Calculated properties

Crystal, Symmetry, System, Method, Remark, Result, observed
Pt2CuAl, Fm-3m, -, PET-MAD-S 1.6 (machine-learned potential), -, formation energy per atom -0.72 eV/atom, -
Sn2F3Br, Cmcm, -, r²SCAN, -, CBM effective mass 0.49 m₀, -
Hf2TiO6, C2/m, -, GGA-PBEsol, -, shear modulus (VRH average) 58.48 GPa; Hill Young's modulus EH 154.9 GPa; maximum zone-centre phonon frequency ω_max of the modelled cell 780.1 cm-1; ΔE_mix vs. C2/m HfO2 and C2/m TiO2 10.54 meV/atom; Poisson's ratio νH in the Hill approximation 0.325; polycrystalline longitudinal sound velocity 5.723 km s⁻¹, -
InGeTe2, R-3m, (0001) in-plane biaxial strain of -1.5%, HSE06, doubtful, ΔE vs. the undeformed cell 3.147 meV/atom, -
kesterite copper zinc tin selenide, I-4, applied [110]–[001] shear of +4.5%, HSE06, -, theoretical lowest direct bandgap 0.826 eV; ΔE vs. the undeformed cell 5.566 meV/atom; shear stress σs 1.690 GPa, "unstrained Cu2ZnSnSe4 (kesterite, I-4): band gap = 1.0 eV (approximate value)"
RhPdZnIn, Cmm2, -, HSE06, -, volume 15.3 Å3/atom, -
CoWF6, R-3, -, HSE12s, -, maximum site-projected spin moment 2.774 μB, -
ZrWSn2S8, C2/m, -, GGA-PBEsol, -, density of electronic states g(E) within roughly 0.4 eV on either side of the Fermi level 0.380 states/eV per atom; shear modulus (VRH average) 22.37 GPa; Hill Young's modulus EH 54.90 GPa; Poisson's ratio νH in the Hill approximation 0.227; polycrystalline longitudinal sound velocity 3.678 km s⁻¹; aggregate shear-wave velocity VS 2.186 km s⁻¹, -
Zr4Te4SSe3, Cm, -, LDA, -, theoretical electronic band gap 0.00 eV, -
Ti3Mn2Fe, P4/mmm, (001) in-plane biaxial strain of -1.5%, PET-OMat-S (machine-learned potential), -, lowest zone-center optical phonon frequency (negative if imaginary) 110.1 cm-1, -
AlBN2, R3m, -, SOGGA11, -, volume 8.0 Å3/atom, -
wurtzite-derived Zn3MoN4, -, (001) in-plane biaxial strain of -3%, GGA-PBEsol, -, lowest zone-center optical phonon frequency (negative if imaginary) 103.0 cm-1; average ε∞ 7.943; isotropically averaged refractive index n(λ → ∞) 2.818, -
SnGe5S2Te4, Cm, -, optB88-vdW, doubtful: it includes the strain energy of another functional's geometry, formation energy per atom -0.21 eV/atom, -
Al6GaSb3As4, R3m, -, HSE06, doubtful: it includes the strain energy of another functional's geometry, formation energy per atom -0.42 eV/atom, -
ordered MoSi0.5Ge1.5, Amm2, -, HISS+SOC, -, density of electronic states g(E) within roughly 0.2 eV on either side of the Fermi level 0.048 states/eV per atom, -
Tl2SCl6, Fm-3m, -, GGA-PBEsol, -, bulk modulus K 20 GPa, -